Computed values

SiMe3(NHSiMe3) adsorbed on bare amorphous InGaZnO4, adsorbed without dissociation, 0.86/nm² by RPBE-D3//r²SCAN+rVV10 (remark: not checked against measurements; one small patch, and a learned potential made the glass; a bond of the surface opens) => adsorption energy, negative when adsorption is favourable -2.11 eV
α-quartz SiO2 [P3_221], iron atom occupying a silicon lattice site, net spin moment: 5 μB for charge -1, 4 μB for charge -2 by HISS (remark: such values missed their lab check) => photoluminescence linewidth at 0 K for recombination of a valence-band hole with the defect in charge state -2 0.66 eV